{"compound": "B6P", "space_group": "R-3m", "system": "+1% biaxial strain in the (10-10) plane", "method": "HSE06@PBE", "remark": "doubtful: the step to a band edge, which was taken from another method's bands, may not hold here", "computed energy band gap [eV]": 3.5, "expt.": "unstrained B6P (rhombohedral, R-3m): band gap 3.4 eV (298 K, indirect)"}